Simulation summary

Q: What does r2SCAN+rVV10 give for Zr3O7 in Pmmn?
A: The calculated band gap is 2.17 eV.

Task: estimate the r²SCAN result for ScGa3N4 in P3m1.
Answer: magnetic moment 0.00 μB/atom

Q: What does r2SCAN+rVV10 give for GeTaWS7 in P2/m?
A: The formation energy is -0.71 eV/atom.

Task: estimate the r2SCAN+rVV10 result for YBiIrO5 in P4/nmm (remark: the magnetic order is undecided).
Answer: magnetic moment 0.03 μB/atom

Q: What does r2SCAN+rVV10 give for Bi2CdSe4 in R-3m?
A: The volume is 27.2 Å³/atom.

Task: estimate the r2SCAN+DMFT at 600 K with a fixed double counting, paramagnetic result for YCo3B2 in P6/mmm (double counting: fixed, kelvin: 600).
Answer: paramagnet's gap by DMFT 0.0 eV
As measured, YCo3B2 (P6/mmm) has a band gap of 0 eV (a metal, no gap).

Task: estimate the r²SCAN result for SnSi3 in Cmmm.
Answer: formation energy 0.07 eV/atom

Task: estimate the r²SCAN result for Fe5Si3 in P4/mmm.
Answer: density 6.89 g/cm³, energy above competing phases 88 meV/atom, cohesive energy 4.82 eV/atom and states at Fermi level 0.44 per eV per atom
In experiments on Fe5Si3 (hexagonal, P63/mcm), the density is 6.55 g/cm³.

Task: estimate the r²SCAN result for HfAl3Si in P-4m2 (spin-unpolarized).
Answer: formation energy -0.27 eV/atom

Q: What does r²SCAN give for FeB3 in P-6m2?
A: The volume is 7.4 Å³/atom.

Task: estimate the r²SCAN result for Zr5O3 in C2/m.
Answer: magnetic moment 0.00 μB/atom

Q: What does r2SCAN+rVV10 give for Cu3Si2Bi3 in Pm?
A: The density is 8.47 g/cm³, the cohesive energy is 3.65 eV/atom and the states at Fermi level is 0.275 per eV per atom.

Q: What does r2SCAN+rVV10 give for AlO(NO3) in P21/c?
A: The calculated least direct gap is 4.41 eV.

Q: What does PBEsol give for La2Fe4SnGe3 in Amm2?
A: The density is 7.84 g/cm³, the energy above competing phases is 77 meV/atom and the states at Fermi level is 0.80 per eV per atom.

Task: estimate the r2SCAN+U result for NiPd2F6 in P42/mnm.
Answer: formation energy -1.70 eV/atom

Q: What does r2SCAN+U give for FeVO3 in R-3?
A: The calculated least direct gap is 0.76 eV.

Task: estimate the r2SCAN+rVV10 result for Au2SbO3 in P-1.
Answer: density 11.53 g/cm³, energy above competing phases 121 meV/atom, cohesive energy 3.94 eV/atom and states at Fermi level 0.06 per eV per atom

Task: estimate the r²SCAN result for CrFePtCu in P-1.
Answer: magnetic moment 0.00 μB/atom

Q: What does r2SCAN+rVV10 give for Sb4As2Te3 in P3m1?
A: The formation energy is -0.04 eV/atom.

Task: estimate the r2SCAN+U result for KSrLaTi2ReO9 in P3c1.
Answer: density 6.31 g/cm³ and energy above competing phases 45 meV/atom

Q: What does r²SCAN give for Y2ScZrO5N in P-6m2?
A: The formation energy is -3.48 eV/atom.

Q: What does r²SCAN give for GeMo2N4 in Aea2?
A: The largest atomic moment is 0.92 μB, the magnetisation is 0.00 T, the size of the spin polarisation at Fermi level is 0.00 % and the lead of parallel spins over the best other order is -175.6 meV per magnetic atom.

Task: estimate the r²SCAN result for the (011) surface of MnP-type FeAs in Pnma.
Answer: work function 4.91 eV

Task: estimate the r2SCAN+U result for Lu2NiO4 in Pbam.
Answer: calculated band gap 2.67 eV

Task: estimate the r2SCAN+U+rVV10 result for NiSb3O6 in P1.
Answer: largest atomic moment 1.70 μB, magnetisation 0.00 T and lead of parallel spins over the best other order -1 meV per magnetic atom

Task: estimate the r²SCAN result for Hf4Ta3 in P6/mmm.
Answer: volume 20.5 Å³/atom

Q: What does HSE06 give for MoBO3 in R-3c?
A: The calculated least direct gap is 3.32 eV and the calculated band gap with spin-orbit coupling is 3.09 eV.

Q: What does r²SCAN give for Ba3SrMg2Ir2O12 in Pn-3m?
A: The shear modulus is 81 GPa and the Young's modulus is 203 GPa.

Q: What does r2SCAN+U give for CaV2O5 in Pmmn?
A: The magnetic moment is 0.00 μB/atom.

Q: What does r2SCAN+rVV10 give for SnMoO3 in P2_1/c?
A: The density is 5.40 g/cm³, the energy above competing phases is 90 meV/atom and the cohesive energy is 5.39 eV/atom.

Task: estimate the r²SCAN result for Ni3In2O6 in C2/m.
Answer: volume 11.1 Å³/atom

Task: estimate the r2SCAN+rVV10 result for Tm4LuOsTe4 in P-1.
Answer: volume 27.5 Å³/atom